* Ca2SF2 in I4/mmm: DFT (r2SCAN) formation enthalpy -3.43 eV/atom
* Ni2AuIn2 in P3m1: DFT-PBEsol frequency of the lowest Γ-point optical mode (negative values denote imaginary frequencies) 87.41 cm⁻¹, phonon resistivity ρph perpendicular to c at T = 300 K 7.761 μΩ·cm, phonon-limited electrical resistivity ρc at 300 K 19.50 μΩ·cm, λ 0.278, electron mean free path at 300 K 11.09 nm
* Mg2Zn3Al in R-3m: DFT-PBEsol frequency of the lowest Γ-point optical mode (negative values denote imaginary frequencies) 70.78 cm⁻¹
* BiO2 in C2/c, +3% uniaxial strain along [001]: TM elastic strain energy 4.015 meV atom⁻¹, uniaxial stress (tension positive) 3.308 GPa
* Cu2MgSiTe4 in I-42m: SCAN+rVV10 cell volume per atom 27.2 Å³/atom
* BaTiWO6 in P312: hybrid DFT (HSE06) (remark: doubtful) conduction-band effective mass 2.24 m_e
* ZrOSe in P4/nmm, on the lattice of ZrOS: hybrid DFT (HSE06) theoretical direct gap Eg,dir 1.012 eV
* Nb2W5 in R-3m, -0.5% biaxial strain in the (0001) plane: PET-MAD-S 1.6 (machine-learned potential) elastic strain energy 0.905 meV atom⁻¹, mean in-plane stress (negative in compression) -1.754 GPa
* BSi2P in I-42d: PET-OMAD-S (machine-learned potential) cell volume per atom 15.0 Å³/atom
* Sr2Ag3 in Immm, on the lattice of Sr2Pd3: hybrid DFT (HSE06) DOS near EF (about ±0.2 eV) 0.392 states/eV per atom
* SrCd2F6 in P-31m: SevenNet-0 (machine-learned potential) shear modulus (VRH average) 19.01 GPa, VRH Young's modulus 51.51 GPa, second-order elastic constant C11 92.54 GPa, second-order elastic constant C12 57.37 GPa, second-order elastic constant C13 50.04 GPa, second-order elastic constant C33 57.99 GPa
* Li2CdSiSe4 in I-4: DFT (LDA) theoretical E_gap 2.42 eV